{"compound": "InAgO", "space_group": "Cmme", "method": "PBE+U+D3(BJ)", "density of states within about 0.4 eV of the Fermi level [states/eV per atom]": 0.127}